- m-hafnium oxide, F(O)-V(O) complex, at O sites with 3 Hf neighbors (average 2.08 Å) and 3 Hf neighbors (average 2.08 Å), spin moment 0 μB in the +3 charge state and 1 μB in the +2 charge state: HISS (remark: the pair isn't bound at some charges; the host also self-traps holes; such values missed their lab check) vertical emission energy if radiative (hole capture at charge +2) 2.69 eV, vertical photoionization energy (hole release from charge +3) 5.49 eV
- clean GaN(11-20), neutral In atom on Ga's site, 1.14 nm² cell: HSE06-D3(BJ)//r2SCAN+rVV10 (remark: r2SCAN+rVV10 missed its lab check) segregation energy from the fifth atomic layer to the top atomic layer (negative if favourable) -0.21 eV, segregation energy from the fifth atomic layer to the second atomic layer (negative if favourable) -0.03 eV, segregation energy from the fifth atomic layer to the third atomic layer (negative if favourable) -0.07 eV, segregation energy from the fifth atomic layer to the fourth atomic layer (negative if favourable) 0.03 eV
- monoclinic zirconia in P21/c, monoclinic, N(O)-H(i) complex, charge +2, on the O site with 3 Zr at 2.05 to 2.16 Å, atom: N with 1 H at 1.02 Å, 1 O at 1.48 Å and 2 Zr at 2.18 to 2.30 Å, part of the defect: r2SCAN ΔSCF (remark: such values missed their lab check) core-level N 1s binding-energy shift (relative to N on O's site at charge -1) 4.51 eV, initial-state part of the N 1s shift (relative to N on O's site at charge -1) 3.66 eV, final-state (screening) part of the N 1s shift (relative to N on O's site at charge -1) 0.85 eV
- reaction CH3C(CH2)C(CH3)CH3* → dmbd* + H* on Ru/Si-terminated CsCl-type RuSi(110), dmbd: 2,3-dimethylbutadiene: rev-vdW-DF2 (remark: this method missed its lab check) activation barrier from the adsorbed reactant 0.72 eV
- amorphous InGaZnO4 cooled from the melt at 270 K/ps, O atom (bonded to 1 In, 1 Ga and 2 Zn; 2.82 Å from the defect) at an O vacancy holding two H (charge +2; as one H on metal and a hydroxyl; the missing O was bonded to 2 In and 2 Zn; nearest metals Zn at 1.7 Å, Zn at 1.9 Å, In at 2.9 Å, In at 3.4 Å and Ga at 3.5 Å): HSE06 on r2SCAN geometries (remark: such values missed their lab check; a learned potential made the glass; includes a lasting rearrangement of the glass) quadrupole coupling C_Q of ¹⁷O 1.33 MHz
- an isolated pair of neutral He and Li atoms, lowest electronic state found, the interaction energy over the bare nuclei's repulsion: scalar-relativistic r2SCAN (remark: not checked against measurements) screening function (0.6 Å apart) 0.157, screening function (0.7 Å apart) 0.114, screening function (0.8 Å apart) 0.0809, screening function (0.9 Å apart) 0.0569, screening function (1 Å apart) 0.0400, screening function (1.1 Å apart) 0.0283
- gaseous SiHI, name: iodosilylene: ωB97M-V//ωB97X-D3(BJ) I 5p share of the orbital emptied by vertical ionization 45 %, Si 3p share of the orbital emptied by vertical ionization 27 %, Si 3s share of the orbital emptied by vertical ionization 16 %, H 1s share of the orbital emptied by vertical ionization 10 %, root-mean-square radius of the orbital emptied by vertical ionization 2.0 Å
- near-interface As dangling bond backed by Al, Ga and In (one each) in an Al2O3 on As-terminated In0.5Ga0.5As(001) stack, interface 2: In0.5Ga0.5As(001)/Al2O3, lower In0.5Ga0.5As face, As termination, 0.8 Å into In0.5Ga0.5As: HISS (remark: one site in one model; shallow levels aren't counted; the defect moves or rebonds away from this site) stable charge with the Fermi level at the VBM of In0.5Ga0.5As 1 e, stable charge with the Fermi level at the CBM of In0.5Ga0.5As -1 e
- α-cristobalite SiO2 (101) with silanol number αOH = 4.9 nm⁻² (single silanols), C atom (in C8H12Ir; bonded to 2 H and 2 C; one of 4 alike) of the adsorbed product of the step O-H* + Ir(EtCp)(cod) → O-Ir(cod)* + EtCpH (cod = 1,5-cyclooctadiene), adsorbed at a surface density of 0.61 × 10¹⁴ per cm²: r2SCAN on r2SCAN+rVV10 geometries (remark: the product may have lower forms) Bader charge of C (ground state) 0.04 e, Bader charge of C (with the core hole, counting its charge) -1.07 e, adsorbate's gain of Bader electrons with the core hole (which overstates the charge transfer) 0.10, range of the initial-state C 1s shifts over the like atoms (highest less lowest) 0.12 eV
- Zr5GaSn3 in P63/mcm, hexagonal, at the r2SCAN equilibrium geometry: r2SCAN + Boltzmann transport with a constant mean free path (remark: not checked against measurements) transverse orbital magnetoresistance Δρ/ρ (averaged over three axes, with field times mean free path at 100 T nm) 4.3 %, transverse orbital magnetoresistance Δρ/ρ (averaged over three axes, with field times mean free path at 1000 T nm) 86 %, longitudinal orbital magnetoresistance Δρ/ρ (averaged over three axes, with field times mean free path at 100 T nm) 1.9 %, longitudinal orbital magnetoresistance Δρ/ρ (averaged over three axes, with field times mean free path at 1000 T nm) 27 %
- polar orthorhombic (Pca21) HfO2 with Ni on 6.25% of the cation sites and compensating vacancies on 3.12% of the O sites, stress-free, one quasi-random Hf30Ni2O62 cell, uniform polarization reversal with the polar and spacer layers swapping roles: r2SCAN+rVV10 (remark: not checked against measurements) energy of the reversed state relative to the start, with the dopants left in place 35.1 meV per formula unit, spontaneous polarization (half the charge switched along c) 46.2 μC/cm²
- amorphous phase of In-Ga-Zn-O with 1:1:4 cation stoichiometry, In atom (with a share of the trapped electrons; neighbours O at 2.13, 2.13 and 2.14 Å; nearest metal In at 2.76 Å; 3.46 Å from the defect) at interstitial H (charge -1; as a hydroxyl; nearest metals Zn at 2.4 Å, Zn at 2.4 Å, Ga at 3.1 Å, In at 3.4 Å and Ga at 3.4 Å): HSE06 on r2SCAN geometries (remark: such values missed their lab check, which had only other elements; a learned potential made the glass; metals trap two of the electrons, and in HSE06 such forms are almost never as stable as charge +1) quadrupole coupling C_Q of ¹¹⁵In -384 MHz, field-gradient asymmetry η 0.38
- near-interfacial V_O in an amorphous HfO2/In2O3 bilayer, both layers amorphous, at a depth of 1.3 Å in amorphous In2O3 from interface 1, with 1 Hf and 3 In nearest neighbors, EF = E_VBM of a-In2O3, relative to molecular O2: r2SCAN (remark: one site in one model; a nearby site is lower; a lower state of another sort isn't counted; a lower structure may be missing; not checked against measurements) formation energy (charge +2) -0.76 eV
- the reaction SiHCH2CHCH2* → SiCH2CHCH2* + H* on Co/Si-terminated CoSi2(110): harmonic transition-state theory on rev-vdW-DF2 (remark: this method missed its lab check on barriers; the saddle has no imaginary mode on a rigid slab) log10 of the backward rate constant in s⁻¹ (300 °C, per site at unit coverages) 9.0
- reaction Ru(CH3)Cp(CO)2* → Ru(CH3)Cp(CO)* + CO* on Ru(0001): optB88-vdW//rev-vdW-DF2 (remark: this method puts whole depositions too far uphill) reaction energy (each species adsorbed separately) -0.54 eV
- gaseous PH2(SMe), name: (methanethiolato)phosphine: ωB97M-V//ωB97X-D3(BJ) (remark: the ion is at best metastable) P 3p share of the extra electron's orbital in the relaxed anion 55 %, S 3p share of the extra electron's orbital in the relaxed anion 37 %, share of the extra electron's orbital in the relaxed anion that lies outside the free atoms' occupied shells 4 %, root-mean-square radius of the extra electron's orbital in the relaxed anion 2.3 Å
- amorphous phase of In-Ga-Zn-O with 3:2:1 cation stoichiometry, 12 O atoms (those within 4 Å of the defect) at an O vacancy holding one H (charge +1; as H on metal; the missing O was bonded to 2 In, 1 Ga and 1 Zn; nearest metals Ga at 1.9 Å, Zn at 2.5 Å, In at 2.7 Å, In at 3.1 Å and In at 3.6 Å): r2SCAN (remark: not checked against measurements; a learned potential made the glass; without the cell's charged background, about 0.2 eV higher per unit of positive charge) mean initial-state O 1s binding-energy shift (relative to the same atoms without the defect) 0.12 eV
- conversion of adsorbed CH2C(O)CC(CH)O and adsorbed oxygen into adsorbed CH2C(O)CC(C)O and adsorbed OH on Mo(110): rev-vdW-DF2 C-H distance in the transition state (breaking bond) 1.49 Å, H-O distance in the transition state (forming bond) 1.20 Å, magnitude of the transition state's imaginary frequency (rigid slab) 1405 cm-1, net Bader charge on the adsorbate in the transition state -3.43 e, zero-point correction to the forward barrier -0.06 eV
- the gas-phase ion-pair formation e⁻ + Ru(allyl)(CO) → Ru(CO)⁺ + allyl⁻ + e⁻: CCSD(T)//ωB97X-D3(BJ) (remark: not checked against measurements; some of this molecule's thresholds have a large triples correction) thermochemical threshold energy at 0 K 10.07 eV
- gaseous WOS2, name: oxodisulfidotungsten: PBE0-D3(BJ)//ωB97X-D3(BJ) (remark: not checked against measurements) vertical ionization energy 9.30 eV, adiabatic ionization energy (the cation is rearranged) 9.16 eV, vertical electron affinity 3.36 eV, adiabatic electron affinity 3.66 eV, anion vertical detachment energy 4.34 eV
- W(110) slab with a single Pt-for-W substitution at 4.4 Å depth: BEEF-vdW on rescaled rev-vdW-DF2 geometries (remark: the same calculation in rev-vdW-DF2 missed its lab check on pure metals) substitution energy (Pt taken from solid Pt, W returned to solid W) 0.95 eV
- near-interfacial V_O center in the Al2O3 (amorphous)/β-Ga2O3(-201) stack, layer: amorphous Al2O3, distance from interface 2: 2.6 Å, bonded atoms: 3 Al: HSE06 (remark: one site in one model; one charge is only metastable; includes a wider rearrangement of the stack; not converged with the cell's size; a lower structure may be missing; this method missed its lab check) transition level above valence band of β-Ga2O3 (+2/+1) 4.40 eV, transition level below conduction band of β-Ga2O3 (+2/+1) -0.21 eV, transition level above valence band of amorphous Al2O3 (+2/+1) 3.69 eV, transition level below conduction band of amorphous Al2O3 (+2/+1) 1.75 eV
- single Ga atom on unsupported 1H-phase MoS2 monolayer with one substitutional O at an upper-face S site: r2SCAN+rVV10 (remark: not checked against measurements) barrier to pass through the sheet from where it lands (from above) 5.32 eV, barrier to pass through the sheet from where it lands (from below) 4.88 eV
- oxidation of the Ge–Ge bond in the Ge model cluster GeH(GeH3)(OH)-GeH3 by aqueous H2O2, 3 extra explicit H2O, [etchant] = 1 M, one-step oxidation, not the lowest path found: LC-ωPBE-D3(BJ)/SMD//B3LYP-D4 (remark: this method missed its lab check; ωB97M-V's barriers for Ge and SiGe are far above those from measured etch rates) Gibbs energy barrier at 25 °C (largest rise from the reactants or any minimum reached first) 193.2 kJ/mol
- transition state for gas-phase oxidative addition of HCl to Ru(C6H6) to give RuH(C6H6)Cl, singlet PES: ωB97X-D3(BJ) (remark: spin-contaminated) magnitude of the imaginary frequency 433 cm-1, total Hirshfeld charge on the first reactant's atoms -0.12 e, magnitude of the net spin population on the first reactant's atoms 0.01
- Hf(NH)Cl3 on Hf/N-terminated HfN(100): rev-vdW-DF2 shortest bond from adsorbate Hf to surface N 2.10 Å, shortest bond from adsorbate Hf to surface Hf 3.06 Å, shortest bond from adsorbate Cl to surface Hf 2.62 Å, shortest bond from adsorbate N to surface Hf 2.13 Å, longest Hf-Cl bond length within the adsorbate 2.61 Å, Hf-N bond length within the adsorbate 1.98 Å
- Ti + Ge system (two neutral atoms in free space), lowest-energy electronic state found: scalar-relativistic r2SCAN energy of the next electron configuration found above the lowest (0.25 Å apart) 0.66 eV, energy of the next electron configuration found above the lowest (0.3 Å apart) 0.69 eV, energy of the next electron configuration found above the lowest (0.4 Å apart) 0.99 eV, energy of the next electron configuration found above the lowest (0.45 Å apart) 0.66 eV, energy of the next electron configuration found above the lowest (0.5 Å apart) 0.01 eV, energy of the next electron configuration found above the lowest (0.6 Å apart) 0.02 eV
- In vacancy–H complex near the amorphous Al2O3/bixbyite In2O3(001) interface, at a depth of 3.7 Å from interface 1 in bixbyite In2O3: HSE06 (remark: one site in one model; not checked against measurements) binding energy (positive if bound) relative to a free H atom (Fermi level at the CBM of bixbyite In2O3) 4.80 eV
- wurtzite-type AlN with magnesium substituted on 16.7% and zirconium on 16.7% of the cation sites, (0001) film, equibiaxial strain -2%, one SQS realization, cell contents Al32Mg8Zr8N48: r2SCAN (remark: the same calculation in r2SCAN+rVV10 missed its lab check) electromechanical coupling kt² 9.2 %
- amorphous Si3N4 with 4.3 NH2 and 4.3 NH per nm², inhibitor layer of trimethoxy(phenyl)silane (bound by SiPh(OMe)3 + H* → SiC8H11O2* + CH4O), 1.16 nm² cell: HSE06-D3(BJ)//r2SCAN+rVV10 (remark: r2SCAN+rVV10 missed its lab check on layers' densities and losses; one patch of a glass that a learned potential made; the slab has a lower form; this layer may not form) saturation coverage (until sites run out or further molecules gain over 0.5 eV less than the first) 1.7 molecules per nm²
- Si(100) slab with H surface coverage of 8.5 atoms per square nanometre, built from the bare p(2×2) surface with buckled dimers, reaction 1/2 H2(g) → H(surface), periodic surface cell, 1.18 nm² in area: r2SCAN+rVV10 (remark: this method missed its lab check on metals; a rebuilt layer, which a real surface needn't reach) mean reaction energy (from zero up to this coverage) -0.88 eV, mean reaction energy (from 6.8 per nm² up to this coverage) -0.10 eV
- bare TiN(100), Cl atom (bonded to B, and to Ti of the surface; one of 3 alike) of intact adsorbed BCl3, coverage 0.86 per nm²: PBEsol ΔSCF on r2SCAN+rVV10 geometries (remark: not checked against measurements) core-level Cl 2p3/2 binding-energy shift (relative to Cl bonded to B in gaseous BCl3, after adding the adsorbate-free surface's work function) -3.92 eV